CHNH2* → CNH2* + H* on Ru(10-15); harmonic transition-state theory on rev-vdW-DF2 (remark: this method missed its lab check on barriers); log10 k_f(200 °C) in s⁻¹: 11.8; log10 k_f(300 °C) in s⁻¹: 12.0; log10 k_f(400 °C) in s⁻¹: 12.1; lg(k_rev/s⁻¹) at 300 °C, site-normalised, unit coverages: 5.6